First-principles data

| Crystal | Space group | Case | Functional | Remark | Lowest zone-centre optic mode frequency (negative when imaginary) [cm-1] |
|---|---|---|---|---|---|
| BeMg3S2Se2 | R3m | - | PET-MAD-S 1.6+D3(BJ) (machine-learned potential) | - | 45.28 |
| Ba3Al2Ge2 | Immm | - | HSE06 hybrid DFT | - | 52.47 |
| MnCoN2 | I-42d | - | PET-OMat-S (machine-learned potential) | - | 39.28 |
| PdNi6Co3Sn2 | P-3m1 | - | SevenNet-l3i5 (machine-learned potential) | - | 39.81 |
| Cr3Au | Pm-3n | - | PET-OMat-S (machine-learned potential) | - | 66.39 |
| PbZnS2 | I-42d | - | PET-OMAD-S (machine-learned potential) | - | 39.09 |
| C4H6N4O4 | R-3 | at 2 GPa | r2SCAN+D3(BJ) | - | 50.22 |
| ScIn2Ga2N5 | Immm | - | SevenNet-0 (machine-learned potential) | - | -240.0 |
| CBr3F | Pnma | at 3 GPa | rVV10 | - | 30.35 |
| C15 ZrCr2 | Fd-3m | - | DFT-LDA | - | 189.5 |
| FeIr8 | I4/mmm | - | DFT (PBEsol) | - | 119.2 |
| TiCo2Al5 | I4/mmm | - | EAM (force field) | doubtful: it relaxed to a cell whose proportions differ from the given one's by over 8% | 123.1 |